Formula & Method & Remark & Energy of substitutional F relative to the lowest-energy F configuration there [eV] & Relative stability of the F interstitial (energy above the lowest-energy F state there) [eV] \\
\hline
F diffusion along the Σ9 (114)[1-10] symmetric tilt grain boundary in bcc Mo & DFT-r2SCAN & this method missed its lab check & 0.93 & 0.00 \\